Calculated properties

(010)-oriented monoclinic CuInTeS surface (Cc, No. 9), Cu-terminated, with S beneath, from the bulk band edges; r²SCAN+rVV10; ionization potential 5.12 eV
(010)-oriented orthorhombic HgGeSe surface (Pmn21, No. 31), Ge-terminated, with Se beneath, from the bulk band edges; r²SCAN+rVV10; ionization potential 4.85 eV
(10-1)-oriented monoclinic rubidium protactinium fluoride Rb2PaF7 surface (C2/c, No. 15), F-terminated, with Rb beneath, from the bulk band edges; r²SCAN; ionization potential 8.00 eV
R-Nb2O5 (C2/m), (311) surface, ending in half a plane of O over half a plane of Nb, half a plane of O and O, from the bulk band edges; HSE; ionization potential 9.53 eV; vs experimental value: Nb2O5 (phase not stated): ionisation energy = 7.79 eV
(100)-oriented tetragonal Ca2SiB2O7 surface (P-421m, No. 113), O-terminated, with Ca beneath, from the bulk band edges; HSE; ionization potential 7.13 eV
(001)-oriented monoclinic strontium gallium arsenide SrGa2As2 surface (P2/m, No. 10), SrGa-terminated, with As beneath, from the bulk band edges; HSE; ionization potential 3.44 eV
(001)-oriented monoclinic C12H10N2O4SZn surface (C2/c, No. 15), H-terminated, with C beneath, from the bulk band edges; HSE; ionization potential 6.33 eV
YbCrO3 (Pnma), (001) surface, ending in 2 O over O, from the bulk band edges; r²SCAN; ionization potential 4.82 eV